First-principles data

We ran SevenNet-0 (machine-learned potential) on Ag8Cu [C2/m] (remark: without LO-TO splitting) and found that its highest-frequency Γ mode without LO–TO splitting is 174 1/cm. We ran PET-OMat-S (machine-learned potential) on PtAgCu2 [R-3m] (remark: without LO-TO splitting) and found that its highest-frequency Γ mode without LO–TO splitting is 230 1/cm.